DFT results

tetragonal Al2InDy5 in I4/mcm, #140
functional: DFT-r2SCAN
enthalpy of formation: -0.43 eV per atom

orthorhombic InCa2N in Cmcm, #63
functional: DFT (LDA)
enthalpy of formation: -0.91 eV per atom

tetragonal CdLi2SiSe4 in I-42m, #121, (001)-oriented surface
functional: band alignment in G0W0 (on r2SCAN's bands)
E_vac − E_VBM at the G0W0 level: 6.00 eV
electron affinity χ at the G_0W_0 level: 2.44 eV
G0W0 driving force for photocatalytic hydrogen evolution at pH 7: 1.58 eV
G0W0 driving force for oxygen evolution at pH 7: 0.74 eV
min(HER margin, OER margin) at pH = 7 (G0W0, lowest-energy facet): 0.74 eV

tetragonal In3BiTe2 in I4/mmm, #139
functional: r2SCAN+rVV10
enthalpy of formation: -0.28 eV per atom

triclinic ordered Hf0.25Zr0.75O2 in P1, #1
functional: evGW0
calculated bandgap energy: 6.12 eV

orthorhombic PtLa3Si3 in Imm2, #44
functional: DFT-r2SCAN
modulus of elasticity in shear: 34 GPa
elastic modulus: 89 GPa

monoclinic Ga4Nb11 in P2/m, #10
functional: DFT-PBEsol
bulk modulus K: 176 GPa

monoclinic ordered In0.5Ga0.5AlO3 in C2/m, #12
functional: r2SCAN+rVV10
magnetic moment: 0.00 μB per atom

dittmarite-type KMnPO4·H2O
functional: r2SCAN+U
calculated density: 2.99 g/cm^3
E_hull (compound itself excluded from the hull): -7 meV atom⁻¹

monoclinic Ti8C2N3 in C2/m, #12, dilute Pd impurity
functional: DFT-r2SCAN
enthalpy of solution of Pd: 1.23 eV
enthalpy of solution of Pd at saturation: 2.13 eV
volume change per Pd solute atom: 0.7 Å^3

Ca2Pd2Ag in Immm, (101) surface
functional: DFT-r2SCAN
surface formation energy: 0.97 J/m2

tetragonal SnBeAg2Se4 in I-42m, #121, (001)-oriented surface
functional: r2SCAN+rVV10
remark: may be polar
surface formation energy: 1.13 J/m2

monoclinic Cu3GeP7 in P21/m, #11
functional: an optimally tuned hybrid (PBE-based)
tuned amount of Fock exchange in the short range: 17.1 %
spread of the Wannier function used for tuning: 2.57 Å²

tetragonal ErLiTe2 in P-421m, #113
functional: r2SCAN+rVV10
volume per atom: 29.1 A^3/atom

Ti2CN in R-3m, (10-14) surface
functional: RPBE
remark: on (10−14), next to C and Ti
RPBE dissociative adsorption energy of N2 (adjacent fragments): 0.87 eV

tetragonal CdPtSi in P4/nmm, #129
functional: DFT-r2SCAN
modulus of elasticity in shear: 23 GPa
elastic modulus: 64 GPa

Sr2Zn2In in C2/c
functional: DFT-HSE06
calculated bandgap energy: 0.00 eV

PrMg8Zn4 in I4/mmm
functional: DFT-r2SCAN
calculated density: 3.79 g/cm^3
E_hull (compound itself excluded from the hull): -7 meV atom⁻¹
density of states at the Fermi level: 0.29 per eV per atom

Li2MgSnS4 in I-4, (100) surface
functional: DFT-r2SCAN
surface formation energy: 0.73 J/m2

manganese metagermanate ilmenite
functional: DFT-r2SCAN
modulus of elasticity in shear: 65 GPa
elastic modulus: 174 GPa

orthorhombic GaCo6Mn5 in Cmmm, #65
functional: DFT-r2SCAN
particle elongation (Gibbs–Wulff construction): 1.02
equilibrium crystal shape (ECS) flatness: 1.02
average surface energy of the equilibrium crystal shape: 2.25 J/m2
E_f of a 5 nm nanoparticle: 0.052 eV per atom
sphericity Ψ of the equilibrium particle shape: 0.96

OsNb8Mo3O32 in P1
functional: DFT-r2SCAN
max. atomic moment: 0.59 μB
spontaneous magnetization: 0.00 T
energy of the lowest non-ferromagnetic order relative to the ferromagnetic state: -5 meV per magnetic atom

monoclinic HfSi2O6 in C2/c, #15
functional: HSE06 with spin-orbit coupling
ΔEg (smallest vertical gap minus band gap, HSE06 with SOC): 0.09 eV
Eg(HSE06) − Eg(HSE06+SOC): 0.01 eV

monoclinic Sc4N3 in C2/m, #12, (101)-oriented surface
functional: the study of adsorption in HSE06 (starting from r2SCAN's structures)
HSE06-calculated hydrogen adsorption energy ΔE_H: -0.64 eV

orthorhombic gadolinium nickelate in Pnma, #62
functional: DFT-r2SCAN
modulus of elasticity in shear: 84 GPa
elastic modulus: 220 GPa

NaMnGe2O6 in C2/c
functional: r2SCAN+U
enthalpy of formation: -1.99 eV per atom

trigonal barium cadmium niobate in P-3m1, #164
functional: DFT-r2SCAN
calculated density: 6.49 g/cm^3
E_hull (compound itself excluded from the hull): -40 meV atom⁻¹
cohesive energy per atom: 5.99 eV per atom

orthorhombic Co2Fe2SmB in Cmm2, #35
functional: DFT-r2SCAN
calculated density: 8.25 g/cm^3
E_hull (compound itself excluded from the hull): 114 meV atom⁻¹
density of states at the Fermi level: 0.39 per eV per atom

monoclinic Zr4MgN5 in C2/m, #12, rich: N
functional: DFT-r2SCAN
surface energy of the easiest face's energetically favored termination at the upper limit of the N chemical potential: 1.48 J/m2

rhombohedral CuK5Sb2 in R-3m, #166
functional: r2SCAN+rVV10
magnetic moment: 0.00 μB per atom

Mg2HgTe3 in Cmc21
functional: G0W0 with spin-orbit coupling
calculated bandgap energy: 2.32 eV

Li3GdI3Br3 in R3
functional: r2SCAN+rVV10
enthalpy of formation: -1.64 eV per atom